Simulation summary

Crystal  Space group  Case  Theory  Remark  Result  measured
Sr₆AsP₂At₃  C2/c  -  LAK  doubtful: it includes the strain energy of another functional's geometry  E_f -1.6 eV per atom  -
Ag₂CdGeSSe₃  Aem2  -  PET-OMAD-S (machine-learned potential)  -  bulk modulus B_0 56 GPa  -
Sc₄NiIn₃  P4/mmm  no spin  SOGGA11  -  density of electronic states g(E) within roughly 0.4 eV on either side of the Fermi level 0.777 states/eV per atom; energy with respect to the ferromagnetically initialized state 33.52 meV per Ni atom  -
Li₂AgF₃  P-3m1  at 6 GPa  AM05  -  mean atomic volume 10 Å^3/atom  -
Ba₂AuO₂Br  R-3m  -  vdW-DF  -  calculated minimum direct band gap 2.603 eV  -
hexagonal Gd2O3  P-3m1  -0.8% biaxial strain in the (11-20) plane  DFT-r2SCAN  -  magnetization M 2.8 μB per atom  -
YSc₂In₂N₅  C2/c  -  DFT-HSE06  -  calculated band-gap energy 2.6 eV  -
Ta5Ge2C3  R-3m  -  DFT-PBEsol  -  calculated band-gap energy 0.0 eV  -
Nb₅W₄Cr  P4/mmm  -  N12  -  E_f 0.0 eV per atom  -
CAsF₅N₂OTe₂  P2₁/c  -  rVV10  without LO-TO splitting  top zone-centre optical mode 1402 1/cm  -
Cs₃Li₃As₂  R-3m  -  DFT-r2SCAN  -  electron effective mass 0.23 m_e  -
NiPtBi3  P21/m  +0.75% uniaxial strain along [001]  DFT-PBEsol  -  mean atomic volume 23 Å^3/atom  -
Ta₃Co₂Mo₄  P-3m1  -  optPBE-vdW  -  density of electronic states g(E) within roughly 0.2 eV on either side of the Fermi level 1.033 states/eV per atom; spin polarization ratio near the Fermi energy 11.06 %; highest spin moment of any atom 1.254 Bohr magnetons  -
Co₂Ni₂GaSb  P-6m2  -  DFT-PBEsol  -  E_f -0.1 eV per atom  -
purple plague (AuAl₂)  Fm-3m  -2% biaxial strain in the (111) plane  DFT-HSE06  -  calculated band-gap energy 0.0 eV  unstrained AuAl2 (Fm-3m): band gap 0 eV (a metal, no gap)
Li₃AcAs₂  P-3m1  -  N12-SX  -  calculated minimum direct band gap 1.314 eV; directional harmonic mean hole mass ⟨1/m_h*⟩⁻¹ 0.322 m_e  -
MgZn₇O₈  Cm  +1.6% biaxial strain in the (100) plane  DFT-r2SCAN  -  mean atomic volume 12 Å^3/atom  -
Li₂ZnBr₂I₂  P1  -1% uniaxial strain along [010]  GLLB-SC  -  electron effective mass 0.50 m_e  -
La3IrNi2Pb3  P-62m  -2.25% biaxial strain in the (0001) plane, other dimensions held  DFT-r2SCAN  -  density of electronic states g(E) within roughly 0.2 eV on either side of the Fermi level 0.429 states/eV per atom; E_strained − E_unstrained 15.15 meV per atom; average in-plane normal stress (+ tensile, − compressive) -4.731 GPa  -
Fe₂Ni₃Ge  P-3m1  -  MS1  doubtful: the cells may differ in a second way, such as a distortion that only some of them made, so their differences needn't come from the stated change  magnetization M 1.2 μB per atom  -
Sr2RhCoSi2  P-4m2  +3.6% biaxial strain in the (001) plane, other dimensions held  PET-OMat-S (machine-learned potential)  -  E_strained − E_unstrained 21.98 meV per atom; average in-plane normal stress (+ tensile, − compressive) 3.535 GPa  -
RbClF₆  R-3m  -  DFT-r2SCAN  doubtful  electron effective mass 1.95 m_e  -
Sc₃Sb₂Te  C2/m  C2/m order  MACE-MPA-0 (machine-learned potential)  -  aggregate shear-wave velocity V_S 2.694 km s⁻¹; Debye temperature from elastic constants 301.4 K  -
Ba₂N₆IBr  Pm  -  DFT-PBEsol  -  calculated minimum direct band gap 3.212 eV  -